Simulation summary

## alpha-quartz GeO2 (P3221), -1.2% biaxial strain in the (0001) plane
PBE results
calculated E$_g$: 3.25 eV
observed: unstrained GeO2 (hexagonal, quartz type, P3121): band gap 6.6 eV

## α-quartz SiO2 (P3121), -2.4% biaxial strain in the (0001) plane
PBEsol results
cell parameter a: 4.840 Å
unit-cell parameter c: 5.478 Å
crystal density: 2.694 g/cm³
⟨d$_{NN}$⟩: 1.620 Å
shortest bond length from O to its first coordination sphere: 1.620 Å
distance from O to its farthest first-shell neighbor: 1.625 Å
observed: unstrained SiO2 (low quartz (α quartz), P3121): a = 4.913, c = 5.405 Å; unstrained SiO2 (quartz, P3121): density 2.66 g/cm³ (amethyst variety)

## In2NSb (P-4m2)
r2SCAN results
elastic constant C$_{11}$: 61.95 GPa
elastic constant C$_{12}$: 87.53 GPa
elastic constant C$_{13}$: 61.65 GPa
elastic constant C$_{33}$: 85.55 GPa
elastic constant C$_{44}$: 22.59 GPa

## AgAlSeS (I2$_1$2$_1$2$_1$)
MACE-MPA-0 (machine-learned potential) results
frequency of the lowest Γ-point optical mode (negative values denote imaginary frequencies): 26.43 1/cm